First-principles data

Cs2Cu3F12Hf in R-3m, no. 166 / r2SCAN / J_s: 0.039 T
BaIn3Pd in I4mm, no. 107 / r2SCAN / absorption cross section per particle volume (C_abs/V) for a small sphere immersed in water, 400 to 700 nm: 25 μm²/μm³ / absorption cross section per particle volume (C_abs/V) for a small sphere immersed in water, 700 to 1350 nm: 4.3 μm²/μm³
Pd12VZr3 in P4/mmm, no. 123 / r2SCAN (remark: metallic, and in good metals electrons carry most of the heat) / ratio of bulk to shear moduli (K/G): 2.09 / longitudinal speed of sound: 5.32 km s⁻¹ / speed of sound (transverse waves): 2.88 km s⁻¹ / mean sound velocity v_m: 3.21 km s⁻¹ / T_D: 382 K / minimum lattice thermal conductivity: 0.98 W/(m K)
Fe4TaZn in F-43m, no. 216 / r2SCAN / Fermi-level DOS including spin-orbit effects: 0.46 per eV per atom / binding energy per atom relative to free atoms (SOC included): 4.56 eV per atom